According to r2SCAN, HfVAu4 (space group No. 123) has an average DOS within approximately ±0.2 eV of the Fermi level of 0.466 states/eV per atom, a spin polarisation near the Fermi level of 34.75 %, a Voigt–Reuss–Hill shear modulus of 52.26 GPa, a Young's modulus (Voigt–Reuss–Hill average) of 140.8 GPa, an elastic stiffness c11 of 180.4 GPa and an elastic stiffness c12 of 152.3 GPa. At the HISS+SOC level, the (110) Ta3Cr surface (space group No. 123) (t_film = 8.9 Å) shows an average DOS within approximately ±0.2 eV of the Fermi level of 0.620 states/eV per atom. According to LDA, the (11-20) ZrV3C4 surface (space group No. 166) (t_film = 7.5 Å) has an average DOS within approximately ±0.2 eV of the Fermi level of 0.492 states/eV per atom. At the r2SCAN level, HfZr2NbN4 (space group P4/mmm) shows an average DOS within approximately ±0.2 eV of the Fermi level of 0.315 states/eV per atom. At the r²SCAN+SOC level, the (010) surface of Y4SnTe4 (space group C2/m) (6.4 Å film) shows an average DOS within approximately ±0.2 eV of the Fermi level of 0.464 states/eV per atom. According to PBEsol, the (11-20) Co4NiCu2 surface (space group No. 166) (t_film = 4.9 Å) has an average DOS within approximately ±0.2 eV of the Fermi level of 0.973 states/eV per atom, a spin polarisation near the Fermi level of -61.82 % and a largest on-site spin moment of 1.853 μ_B. According to HISS, the (110) surface of Ti2MoSb (space group P4/mmm) (9.6 Å film) has an average DOS within approximately ±0.2 eV of the Fermi level of 0.420 states/eV per atom. At the PBEsol level, the (0001) FeCu2Al4 surface (space group No. 166) (t_film = 13.2 Å) shows an average DOS within approximately ±0.2 eV of the Fermi level of 0.418 states/eV per atom, a spin polarisation near the Fermi level of 30.69 % and a largest on-site spin moment of 0.679 μ_B. At the WC level, the (11-20) MgScS2 surface (space group No. 166) (t_film = 3.6 Å) shows an average DOS within approximately ±0.2 eV of the Fermi level of 0.843 states/eV per atom. At the AM05 level, the (101) surface of Zr4PtGa (space group P4/mcc) (6.3 Å film) shows an average DOS within approximately ±0.2 eV of the Fermi level of 1.296 states/eV per atom. According to r2SCAN, the (10-10) Zr3RhPd2Al3 surface (space group No. 189) (t_film = 6.2 Å) (remark: doubtful) has an average DOS within approximately ±0.2 eV of the Fermi level of 0.956 states/eV per atom. At the r²SCAN-L level, W2Co (space group No. 140) shows an average DOS within approximately ±0.2 eV of the Fermi level of 0.855 states/eV per atom.